DFT results

[PBEsol on HSE06 geometries] sapphire (aluminum(III) oxide), nearest-neighbor Ca_Al–Cu_i pair, charge -1, spin 1/2, about C3 symmetry, nucleus: O with 3 Al at 1.79 to 1.88 Å and 1 Cu at 2.10 Å, 2.46 Å from the atom with the most spin, mean of 3 alike (remark: this charge is never the stable one): a_iso(¹⁷O) = -151 MHz, axial component of the ¹⁷O hyperfine tensor, (A∥ − A_iso)/2 = -12.2 MHz, spin density integrated over the atom's Voronoi cell = 0.091 electrons
[r2SCAN on HSE06 geometries] monoclinic hafnium(IV) oxide, nearest-neighbor Si_Hf–W_Hf pair, charge -2, spin 1, about C1 symmetry, nucleus: O with 1 Si at 1.67 Å, 1 Hf at 2.15 Å and 1 W at 2.15 Å, 2.15 Å from the atom with the most spin (remark: may be spin-contaminated; in a test radical the isotropic part was over 25% off the all-electron value): a_iso(¹⁷O) = 22.3 MHz, axial component of the ¹⁷O hyperfine tensor, (A∥ − A_iso)/2 = 5.66 MHz
[DD-PBE0 on HSE06 geometries] monoclinic zirconium(IV) oxide (space group No. 14), nearest-neighbor C_O–Ca_Zr pair, charge -1, spin 1/2, on the O site with 3 Zr at a mean 2.09 Å, about C1 symmetry, nucleus: O with 4 Zr at 2.12 to 2.27 Å, 2.7 Å from the atom with the most spin: a_iso(¹⁷O) = -6.20 MHz, axial component of the ¹⁷O hyperfine tensor, (A∥ − A_iso)/2 = -2.02 MHz, ¹⁷O quadrupole coupling constant = -0.83 MHz, spin density integrated over the atom's Voronoi cell = 0.014 electrons
[HSE] hafnium zirconate (space group No. 7), nearest-neighbor Al_Zr–C_O pair, polar orthorhombic phase, Hf and Zr in alternate (001) planes, charge 0, spin 1/2, on the O site with 1 Hf and 2 Zr at a mean 2.11 Å, about C1 symmetry, nucleus: O with 1 Zr at 2.03 Å and 2 Hf at 2.04 to 2.12 Å, 3.07 Å from the atom with the most spin: a_iso(¹⁷O) = -10.0 MHz, axial component of the ¹⁷O hyperfine tensor, (A∥ − A_iso)/2 = -1.83 MHz, spin density integrated over the atom's Voronoi cell = 0.016 electrons, Ns↑ − Ns↓ in the atom's PAW sphere = 0.001 electrons, Np↑ − Np↓ in the atom's PAW sphere = 0.008 electrons
[HSE] beta-gallium sesquioxide (space group No. 12), Sr_Ga, charge +1, spin 1, on the Ga site with 6 O at a mean 2.00 Å, about Cs symmetry, nucleus: O with 3 Ga at 1.87 to 2.08 Å, 2.36 Å from the atom with the most spin, mean of 2 alike (remark: a lower, rearranged state exists): a_iso(¹⁷O) = -35.2 MHz, axial component of the ¹⁷O hyperfine tensor, (A∥ − A_iso)/2 = -27.3 MHz, spin density integrated over the atom's Voronoi cell = 0.332 electrons, Ns↑ − Ns↓ in the atom's PAW sphere = 0.011 electrons, Np↑ − Np↓ in the atom's PAW sphere = 0.287 electrons
[DD-PBE0 on HSE06 geometries] magnesium monoxide (space group No. 225), nearest-neighbor Al_Mg–N_O pair, charge +1, spin 1/2, about C2v symmetry, nucleus: O with 1 Al at 1.99 Å and 5 Mg at 2.10 to 2.24 Å, 2.81 Å from the atom with the most spin, mean of 4 alike: a_iso(¹⁷O) = -2.10 MHz, axial component of the ¹⁷O hyperfine tensor, (A∥ − A_iso)/2 = -2.38 MHz, ¹⁷O quadrupole coupling constant = -1.62 MHz, spin density integrated over the atom's Voronoi cell = 0.011 electrons